Simulation summary

Within r²SCAN, hexagonal Sc2CrGa3 (P6_3/mmc) is found to have an absorption of a small sphere in water (400 to 700 nm) of 14 μm²/μm³ and an absorption of a small sphere in water (700 to 1350 nm) of 4.1 μm²/μm³.

K2Cu2IrO6 (R-3m) was studied in r²SCAN+U, where its absorption of a small sphere in water (400 to 700 nm) equals 43 μm²/μm³ and its absorption of a small sphere in water (700 to 1350 nm) equals 12 μm²/μm³.

Within r²SCAN, orthorhombic Ta2Ni3Ir3 (Pmmm) is found to have an absorption of a small sphere in water (400 to 700 nm) of 7.4 μm²/μm³ and an absorption of a small sphere in water (700 to 1350 nm) of 2.9 μm²/μm³.

Within r²SCAN, Ca2Pt6Ge3 (P-62m) is found to have an absorption of a small sphere in water (400 to 700 nm) of 15 μm²/μm³ and an absorption of a small sphere in water (700 to 1350 nm) of 6.3 μm²/μm³.

orthorhombic Mg3PtZn (Pmmn) was studied in r²SCAN, where its absorption of a small sphere in water (400 to 700 nm) equals 20 μm²/μm³ and its absorption of a small sphere in water (700 to 1350 nm) equals 3.2 μm²/μm³.

Within r²SCAN, ZrIrCu2 (I4/mmm) is found to have an absorption of a small sphere in water (400 to 700 nm) of 6.5 μm²/μm³ and an absorption of a small sphere in water (700 to 1350 nm) of 4.6 μm²/μm³.

Within r²SCAN, rhombohedral Ta2Mn3Co (R-3m) is found to have an absorption of a small sphere in water (400 to 700 nm) of 11 μm²/μm³ and an absorption of a small sphere in water (700 to 1350 nm) of 3.1 μm²/μm³.

monoclinic Sc4RhPd5 (C2/m) was studied in r²SCAN, where its absorption of a small sphere in water (400 to 700 nm) equals 18 μm²/μm³ and its absorption of a small sphere in water (700 to 1350 nm) equals 6.2 μm²/μm³.